We ran HSE06+D3 on a two-dimensional (2D) nanosheet of Te2Se (double layer, interlayer rotation 180°, Te–Te eclipsed across the interface) and found that its unit-cell parameter a is 4.036 Å, its mean nearest-neighbour distance is 2.864 Å, its vertical distance between the top and bottom atoms is 9.917 Å and its distance between the centres of the two layers is 6.500 Å.
We ran r²SCAN+D3(BJ) on a two-dimensional (2D) nanosheet of SnAsSe3 (bilayer, 0° twist, Se over deeper-lying Se) and found that its unit-cell parameter a is 3.849 Å, its mean nearest-neighbour distance is 2.702 Å, its vertical distance between the top and bottom atoms is 16.09 Å and its distance between the centres of the two layers is 9.485 Å.
We ran r²SCAN+D3(BJ) on a two-dimensional (2D) nanosheet of ordered AgBr0.5I0.5 (bilayer, 0° twist, I at the hollow site) and found that its unit-cell parameter a is 4.385 Å, its mean nearest-neighbour distance is 2.775 Å, its vertical distance between the top and bottom atoms is 11.15 Å and its distance between the centres of the two layers is 7.086 Å.
When a two-dimensional (2D) nanosheet of MnSeTe (parallel-stacked bilayer, Se on top of Te) is calculated with r²SCAN+rVV10, the unit-cell parameter a is 3.654 Å, the mean nearest-neighbour distance is 2.557 Å, the vertical distance between the top and bottom atoms is 9.775 Å and the distance between the centres of the two layers is 6.779 Å.
When HfNb2N (P4/nmm) is calculated with r2SCAN meta-GGA, the unit-cell parameter a is 3.277 Å, the lattice constant c is 11.24 Å, the volumetric mass density is 10.40 g/cm^3, the mean nearest-neighbour distance is 2.328 Å and the average distance from Hf to its 5 nearest neighbors is 2.290 Å.
When Zn2VSe4 (I-4, tetragonal) is calculated with r2SCAN meta-GGA, the unit-cell parameter a is 5.575 Å, the lattice constant c is 10.93 Å, the volumetric mass density is 4.864 g/cm^3, the mean nearest-neighbour distance is 2.383 Å and the average distance from Se to its 3 nearest neighbors is 2.423 Å.
We ran HSE06 hybrid DFT on ordered CaCd0.5Zn0.5Se2 (Pmm2, orthorhombic) and found that its unit-cell parameter a is 4.372 Å, its lattice constant b is 8.784 Å, its lattice constant c is 6.355 Å, its volumetric mass density is 3.905 g/cm^3, its mean nearest-neighbour distance is 2.627 Å and its average distance from Se to its 4 nearest neighbors is 2.712 Å.
We ran r2SCAN meta-GGA on Hf2WAl2Ga (C2/m) and found that its unit-cell parameter a is 9.043 Å, its lattice constant b is 5.252 Å, its lattice constant c is 5.297 Å, its volumetric mass density is 10.66 g/cm^3, its mean nearest-neighbour distance is 2.768 Å and its lattice angle β of the conventional cell is 124.7 deg.
When LaAg2Al2 (I4/mmm, tetragonal) is calculated with r2SCAN meta-GGA, the unit-cell parameter a is 4.530 Å, the lattice constant c is 10.46 Å, the volumetric mass density is 6.320 g/cm^3, the mean nearest-neighbour distance is 2.767 Å and the average distance from Al to its 5 nearest neighbors is 2.616 Å.
When a two-dimensional (2D) nanosheet of VSe2H (two monolayers stacked with a 180° twist, selenium above hydrogen) is calculated with HSE06+D3, the unit-cell parameter a is 3.205 Å, the vertical distance between the top and bottom atoms is 10.15 Å and the distance between the centres of the two layers is 6.822 Å.
When CsRbZn2P2 (P-3m1) is calculated with r2SCAN meta-GGA, the unit-cell parameter a is 4.088 Å, the lattice constant c is 11.28 Å, the volumetric mass density is 4.182 g/cm^3, the mean nearest-neighbour distance is 2.799 Å and the average distance from P to its 3 nearest neighbors is 2.360 Å.
When InHSe (P-1) is calculated with HSE06+D3, the unit-cell parameter a is 4.031 Å, the lattice constant b is 4.031 Å, the lattice constant c is 10.77 Å, the volumetric mass density is 4.272 g/cm^3, the mean nearest-neighbour distance is 2.010 Å and the average distance from Se to its 3 nearest neighbors is 2.641 Å.
As measured, AgAlO2 (P63/mmc) has a = 2.896, c = 12.219 Å (2H, single crystal, X-ray diffraction). When 2H-AgAlO2 is calculated with HSE06 hybrid DFT, the unit-cell parameter a is 2.889 Å, the lattice constant c is 12.22 Å, the volumetric mass density is 6.276 g/cm^3, the mean nearest-neighbour distance is 1.966 Å and the average distance from Al to its 6 nearest neighbors is 1.921 Å.
We ran r2SCAN meta-GGA on BaZn2Bi2 (I4/mmm, tetragonal) and found that its unit-cell parameter a is 5.073 Å, its lattice constant c is 11.02 Å, its volumetric mass density is 8.032 g/cm^3, its mean nearest-neighbour distance is 2.910 Å and its average distance from Ba to its 16 nearest neighbors is 3.767 Å.
We ran HSE06+D3 on a two-dimensional (2D) nanosheet of BSe (bilayer, one layer rotated by 180°, Se at the hollow site) and found that its unit-cell parameter a is 3.219 Å, its mean nearest-neighbour distance is 1.894 Å and its vertical distance between the top and bottom atoms is 10.95 Å.
We ran r2SCAN meta-GGA on RhCu4 (I4/m) and found that its unit-cell parameter a is 5.713 Å, its lattice constant c is 3.691 Å, its volumetric mass density is 9.844 g/cm^3, its mean nearest-neighbour distance is 2.524 Å and its average distance from Cu to its 12 nearest neighbors is 2.572 Å.